DFT results

DFT-HSE06 run on wurtzite gallium nitride, complex formed by germanium at the gallium position and a vacancy on the gallium sublattice, charge +1, spin 3/2, about C1 symmetry, nucleus: Ga with 4 N at 1.93 to 1.94 Å, 3.89 Å from the atom with the most spin, mean of 3 alike (remark: the ground state is unsure; the isotropic part lacks core polarization) finished: smallest-magnitude principal value of the ⁶⁹Ga hyperfine tensor = -33.6 MHz, middle principal value of A(⁶⁹Ga) by magnitude = -34.0 MHz, principal value of A(⁶⁹Ga) with the greatest magnitude = -34.8 MHz